Computed values

## As2GaIn4P3 (R3m, #160)
DFT-PBEsol results
softest optical mode frequency at q = 0 (negative if unstable): 34.04 1/cm

## AgPt (P4/mmm, #123)
DFT-PBEsol results
remark: doubtful: the cell and its end members may not have kept one structure
mixing energy relative to Pt and Ag in the Fm-3m structure: 61.30 meV atom⁻¹

## C4AsP3Te2, sheet
DFT-PBE results
remark: doubtful: it includes the strain energy of another functional's geometry
mixing energy relative to isostructural C2As2Te and C2P2Te sheets: -1.010 meV atom⁻¹

## GeSi5 (Cm, #8), As-for-Si substitution (site 1 of 10), on 1 of 30 sublattice sites
DFT-r2SCAN results
remark: doubtful
energy of substitution: 0.36 eV

## Al3GaMg2O8 (R-3m, #166), Ge-for-Al substitution, on 1 of 6 sublattice sites
DFT (LDA) results
remark: doubtful: it includes the strain energy of another functional's geometry
energy of substitution: 5.89 eV

## PbBi (P4/mmm), (110) surface, 4.9 Å film
DFT-PBE results
remark: doubtful: it includes the strain energy of another functional's geometry
surface energy γ: 0.25 J/m²

## BiSb (P21/m), (010) surface, 4.5 Å film
DFT-PBE results
conduction band minimum below the vacuum level: 4.22 eV

## Mg3O4Zn (P2/m, #10), Cu-for-Zn substitution, on 1 of 4 sublattice sites
DFT-PBE results
total spin moment m_s of the cell: 1 μ_B
maximum local spin moment: 0.586 μ_B

## CuInTe2 (C2/m, #12), (010) facet, film thickness 6.2 Å
DFT-PBE results
D(E) averaged from about 0.2 eV below to about 0.2 eV above E_F: 0.803 states/eV per atom

## GeNiPdSi (Pmc2_1, #26), (010) facet, film thickness 17.8 Å
PET-OMat-S (machine-learned potential) results
surface energy γ: 1.34 J/m²

## PbSn3Te4 (Pm-3m, #221), neutral antisite Sn on the Te sublattice (next to 2 Pb and 4 Sn), 32 atoms per supercell
DFT-r2SCAN results
mean radial displacement of the defect's first coordination shell (positive outward): -0.101 Å
maximum host-atom displacement: 0.113 Å

## CHfNNb (R3m, #160), neutral Hf vacancy, 28 atoms per supercell
LAK results
D(E) averaged from about 0.4 eV below to about 0.4 eV above E_F: 0.234 states/eV per atom

## GaInTe2, two-dimensional structure
PBEsol+D3 results
remark: doubtful
ionization potential: 5.30 eV

## Hf2ZrCN2 (I4/mmm)
MACE-MPA-0 (machine-learned potential) results
formation energy: -1.58 eV per atom

## C6Ta4TiW (C2/m, #12), (010) facet, film thickness 4.7 Å
r2SCAN+rVV10 results
remark: doubtful: it includes the strain energy of another functional's geometry
surface energy γ: 3.95 J/m²

## H4Na2Pt (I4/mmm, #139)
DFT-PBEsol results
effective mass of electrons: 0.55 mₑ